First-principles data

aminated monoclinic HfO2(001), with 3.8 bridging NH2 and 3.8 bridging OH per nm², reaction O-H* + HfCl4 → O-HfCl3* + HCl at a full inhibitor layer of butanethiol (bound by BuSH + NH2* → C4H9S* + NH3; 3.8 per nm²), 1.06 nm² cell, gas at 10 Pa; transition-state theory on rev-vdW-DF2//r2SCAN+rVV10 (remark: not checked against measurements; from a constrained structure, not a true saddle; the slab has a lower form; the top is only an upper limit; the top may be a constrained point on the way into the layer; with estimated vibrations); log10 of the forward rate constant from the adsorbed state (s⁻¹) at 250 °C: 4.7; log10 γ (γ = reaction probability per collision) at 250 °C: -10.1